Crystal & Space group & System & Theory & Remark & Result \\
\hline
S1 Se1 Si1 & #46 & at 4 GPa & rVV10 & - & lowest ω$_{opt}$(Γ) (< 0 if imaginary) 102.7 1/cm \\
Hf1 In1 Ru2 & #225 & - & PET-OMat-S (machine-learned potential) & - & lowest ω$_{opt}$(Γ) (< 0 if imaginary) 138.8 1/cm \\
Al1 Au1 S2 & #166 & - & hybrid DFT (HSE06) & - & enthalpy of formation -0.83 eV per atom \\
Fe5 V1 & #10 & - & DFT (PBEsol) & doubtful & mean atomic volume 11.1 Å^3/atom \\